Simulation summary

At the LDA level, AgSnBi (No. 107) shows a density of states N(E) averaged over approximately EF ± 0.2 eV of 0.456 states/eV per atom, a G_VRH of 10.35 GPa, a VRH Young's modulus of 29.60 GPa, a second-order elastic constant C11 of 89.46 GPa, a second-order elastic constant C12 of 64.81 GPa and a second-order elastic constant C13 of 61.66 GPa.

At the HSE06 level, Mg6Pd2AlGa (No. 25) (uniaxial [010] strain of +1%) shows a density of states N(E) averaged over approximately EF ± 0.2 eV of 0.300 states/eV per atom and a uniaxial tensile stress (negative in compression) of 0.902 GPa.

According to MS1, Co2NbGe2 (No. 127) (remark: doubtful) has a density of states N(E) averaged over approximately EF ± 0.2 eV of 0.748 states/eV per atom.

According to r²SCAN+rVV10, NiZr4N5 (No. 87) has a density of states N(E) averaged over approximately EF ± 0.2 eV of 0.292 states/eV per atom, an electron spin polarization in an energy window around EF of -22.97 % and a largest atomic spin magnetic moment of 1.349 Bohr magnetons.

According to r²SCAN+rVV10, Ba4PtPd (C2/m) has a density of states N(E) averaged over approximately EF ± 0.2 eV of 0.469 states/eV per atom.

At the r²SCAN level, Hf3TiP4 (No. 156) shows a density of states N(E) averaged over approximately EF ± 0.2 eV of 0.291 states/eV per atom.

At the rev-vdW-DF2 level, Ge2Ga2S5 (No. 164) ((0001) biaxial strain, ε∥ = -3.6%, ε⊥ = 0) shows a density of states N(E) averaged over approximately EF ± 0.2 eV of 0.144 states/eV per atom, an elastic strain energy of 26.66 meV/atom and a direction-averaged in-plane stress σip (positive for tension) of -6.555 GPa.

At the r²SCAN level, SrMg2InGe (I4mm) (at 3 GPa) shows a density of states N(E) averaged over approximately EF ± 0.2 eV of 0.227 states/eV per atom.

At the vdW-DF-C09 level, LuZnPTe (No. 166) shows a density of states N(E) averaged over approximately EF ± 0.2 eV of 0.084 states/eV per atom.

According to LDA (VWN), HfFe2In (P4/mmm) has a density of states N(E) averaged over approximately EF ± 0.2 eV of 1.137 states/eV per atom, an average Fermi velocity of 1.660 10⁵ m/s, an electron spin polarization in an energy window around EF of -73.37 % and a largest atomic spin magnetic moment of 0.563 Bohr magnetons.

At the SCAN+rVV10 level, AgO2F (No. 20) shows a density of states N(E) averaged over approximately EF ± 0.2 eV of 0.136 states/eV per atom.

At the SCAN+rVV10 level, SbPS (No. 129) shows a density of states N(E) averaged over approximately EF ± 0.2 eV of 0.251 states/eV per atom.